Calculated properties

formula, case, theory, remark, result
aqueous acid attack by H3O⁺ on cluster-modeled Ta2O5 (TaO(OH)2-OTaO(OH)2) with hydrolytic Ta-O bond rupture, "no further explicit waters, etchant at 1 mol/L, hydrolysis", r2SCAN-D4/SMD//B3LYP-D4, "this method missed its lab check; the metal has fewer neighbors than in many solids, so may react far more easily than its film; the metal may hold too few waters; with so few waters the separated reactants lie too high, so the etchant seems too reactive; ωB97M-V's barriers on metals are below measured ones; forms with a further bridge, which can be much lower, were left out", "effective activation Gibbs energy at 25 °C (maximum rise above the lowest preceding minimum, reactants included) 56.8 kJ/mol; log10(k_Eyring/s⁻¹) per bond at 25 °C with 1 mol/L etchant 2.8"
bare Cu(111), "methoxo(methyl)bis(methylcyclopentadienyl)hafnium adsorbed on a full inhibitor layer of acetic acid (bound by AcOH → C2H3O2* + ½ H2; 6.7 per nm²), 1.48 nm² cell", transition-state theory on optB88-vdW//r2SCAN+rVV10, not checked against measurements; with estimated vibrations, base-10 logarithm of the rate constant for desorption of the intact molecule in s⁻¹ at 150 °C 10.6; base-10 logarithm of the rate constant for desorption of the intact molecule in s⁻¹ at 250 °C 12.2